DFT results

dried a-SiO2 slab with a free OH coverage of 1.4 nm⁻² and strained Si exposed at the surface, surface O atom (bonded to 2 Si, and to Al of the adsorbate; 0.6 Å below the adsorbate-free surface's top heavy atom) beside intact adsorbed AlMe2Cl, coverage 0.69 per nm² | r²SCAN on r²SCAN+rVV10 geometries (remark: one small patch, and a learned potential made the glass; the surface is metastable, as it has a lower form; at best metastable, as a reacted form is lower) | atoms-in-molecules (AIM) charge on O in the ground state: -1.64 e | Bader charge on core-ionised O, counting the hole's positive charge: -0.96 e
bare Mo(110) slab, O atom (bonded to C and Si, and to 2 Mo of the surface) of intact adsorbed Si(OEt)4, coverage 0.89 per nm² | r²SCAN on r²SCAN+rVV10 geometries (remark: partly dissociated, with a bond stretched by over 18%) | atoms-in-molecules (AIM) charge on O in the ground state: -1.29 e | Bader charge on core-ionised O, counting the hole's positive charge: -0.81 e | core-hole-induced increase in the adsorbate's Bader electron count (overestimates CT): 0.58
clean MgO(100) surface, O atom (bonded to C, and to Mg of the surface; O-C 1.16 Å, O-surface Mg 2.35 Å; one of 2 alike) of intact adsorbed W(CO)6, coverage 0.71 per nm² | r²SCAN on r²SCAN+rVV10 geometries | atoms-in-molecules (AIM) charge on O in the ground state: -1.22 e | Bader charge on core-ionised O, counting the hole's positive charge: -0.74 e | core-hole-induced increase in the adsorbate's Bader electron count (overestimates CT): 0.15
bare α-Al2O3(0001), surface O atom (bonded to Al, and to Mo of the adsorbate; 0.9 Å above the adsorbate-free surface's top heavy atom) beside intact adsorbed MoOCl4, coverage 0.73 per nm² | r²SCAN on r²SCAN+rVV10 geometries (remark: partly dissociated, with a bond stretched by over 18%; a bond of the surface opens) | atoms-in-molecules (AIM) charge on O in the ground state: -1.08 e
clean RuAl(110) surface, O atom (bonded to C, and to Ru of the surface; one of 3 alike) of intact adsorbed dicobalt hexacarbonyl tert-butylacetylene, coverage 1.00 per nm² | r²SCAN on r²SCAN+rVV10 geometries (remark: at best metastable, as a reacted form is lower) | atoms-in-molecules (AIM) charge on O in the ground state: -1.12 e | Bader charge on core-ionised O, counting the hole's positive charge: -0.76 e | core-hole-induced increase in the adsorbate's Bader electron count (overestimates CT): 0.89 | CLS_max − CLS_min for O 1s over like atoms (initial state): 0.06 eV
bixbyite In2O3, As on the O site (AsO), charge +1 | r2SCAN meta-GGA | atoms-in-molecules (AIM) charge of one oxygen atom 1.9 Å from the defect's center: -1.22 e | atoms-in-molecules (AIM) charge of one indium atom 2.4 Å from the defect's center: 1.62 e | average net Bader charge of 2 indium atoms at a distance of 2.6 Å from the defect centre: 1.77 e | atoms-in-molecules (AIM) charge of one oxygen atom 3.0 Å from the defect's center: -1.28 e | average net Bader charge of 2 oxygen atoms at a distance of 3.1 Å from the defect centre: -1.29 e | atoms-in-molecules (AIM) charge of one indium atom 3.2 Å from the defect's center: 1.86 e
monoclinic ZrO2 [P21/c], C on O's site, charge -2, on the O site with 4 Zr at 2.15 to 2.27 Å | r2SCAN meta-GGA | atoms-in-molecules (AIM) charge of one oxygen atom 3.1 Å from the defect's center: -1.30 e | atoms-in-molecules (AIM) charge of one oxygen atom 3.4 Å from the defect's center: -1.31 e | atoms-in-molecules (AIM) charge of one oxygen atom 3.6 Å from the defect's center: -1.31 e | atoms-in-molecules (AIM) charge of one oxygen atom 3.7 Å from the defect's center: -1.37 e | atoms-in-molecules (AIM) charge of one oxygen atom 4.3 Å from the defect's center: -1.31 e | atoms-in-molecules (AIM) charge of one zirconium atom 4.5 Å from the defect's center: 2.64 e
monoclinic HfO2, C on the O site complexed with H in an interstitial position (C_O–H_i), charge +3, on the O site with 3 Hf at 2.04 to 2.14 Å | r2SCAN meta-GGA | atoms-in-molecules (AIM) charge of one oxygen atom 4.2 Å from the defect's center: -1.31 e | atoms-in-molecules (AIM) charge of one oxygen atom 4.4 Å from the defect's center: -1.32 e
alpha-quartz GeO2 [P3121], interstitial H, charge +1 | r2SCAN meta-GGA | atoms-in-molecules (AIM) charge of one oxygen atom 3.7 Å from the defect's center: -1.25 e
rutile TiO2, Mg on the Ti site (MgTi), charge -2, atom: O with 2 Ti at 1.87 to 1.88 Å and 1 Mg at 2.04 Å, 2.0 Å from the defect | r2SCAN meta-GGA | QTAIM atomic charge of O in the ground state: -1.19 e | O Bader charge variation ΔQ with respect to the perfect lattice: -0.02 e
Ir(111)-(2×2)-O (θ = 1/4, fcc sites), O atom (in C5MoO5; bonded to C; O-C 1.15 Å; one of 2 alike) of reacted Mo(CO)6 (split into C5MoO5 (on Ir and O) and CO (on Ir)), coverage 0.98 per nm² | r²SCAN on r²SCAN+rVV10 geometries (remark: other products may be lower) | atoms-in-molecules (AIM) charge on O in the ground state: -1.11 e | Bader charge on core-ionised O, counting the hole's positive charge: -0.72 e | core-hole-induced increase in the adsorbate's Bader electron count (overestimates CT): 0.89
pristine surface of amorphous InGaZnO4, surface O atom (bonded to Zn and In, and to Si of the adsorbate; 0.9 Å below the adsorbate-free surface's top heavy atom) beside intact adsorbed SiH3(NiPr2), coverage 0.86 per nm² | r²SCAN on r²SCAN+rVV10 geometries (remark: one small patch, and a learned potential made the glass; partly dissociated, with a bond stretched by over 18%; at best metastable, as a reacted form is lower; a bond of the surface opens) | atoms-in-molecules (AIM) charge on O in the ground state: -1.46 e | Bader charge on core-ionised O, counting the hole's positive charge: -0.88 e
gaseous ozone (O3), O atom (bonded to 2 O), isolated molecule | r²SCAN on r²SCAN+rVV10 geometries | atoms-in-molecules (AIM) charge on O in the ground state: 0.20 e | Bader charge on core-ionised O, counting the hole's positive charge: 0.21 e
HfZrO4 [Pc], interstitial H, polar orthorhombic phase, Hf and Zr in alternate (001) planes, charge -1, atom: O with 2 Hf at 2.07 to 2.26 Å, 2 Zr at 2.13 to 2.49 Å and 2 O at 2.52 Å, 2.1 Å from the defect | r2SCAN meta-GGA | QTAIM atomic charge of O in the ground state: -1.33 e | O Bader charge variation ΔQ with respect to the perfect lattice: -0.01 e
monoclinic Ga2O3, vanadium on the Ga site, charge +2, on the Ga site with 4 O at 1.84 to 1.87 Å, atom: O with 1 V at 1.73 Å and 1 Ga at 2.11 Å, 1.7 Å from the defect | r2SCAN meta-GGA | QTAIM atomic charge of O in the ground state: -1.12 e | O Bader charge variation ΔQ with respect to the perfect lattice: 0.19 e
clean wz-ZnO(10-10) surface, surface O atom (bonded to 3 Zn, and to Si of the adsorbate; 0.2 Å above the adsorbate-free surface's top heavy atom) beside the adsorbed product of the step SiMe3(NMe2) → SiMe3* + NMe2*, coverage 0.75 per nm² | r²SCAN on r²SCAN+rVV10 geometries (remark: the product may have lower forms) | atoms-in-molecules (AIM) charge on O in the ground state: -1.48 e | Bader charge on core-ionised O, counting the hole's positive charge: -0.91 e
rutile SnO2 [P42/mnm], Zn on Sn's site next to a vacancy of O, charge 0 | r2SCAN meta-GGA | average net Bader charge of 2 oxygen atoms at a distance of 3.2 Å from the defect centre: -1.28 e | atoms-in-molecules (AIM) charge of one oxygen atom 3.8 Å from the defect's center: -1.27 e | atoms-in-molecules (AIM) charge of one oxygen atom 3.9 Å from the defect's center: -1.27 e | atoms-in-molecules (AIM) charge of one tin atom 3.9 Å from the defect's center: 2.59 e | atoms-in-molecules (AIM) charge of one oxygen atom 4.1 Å from the defect's center: -1.28 e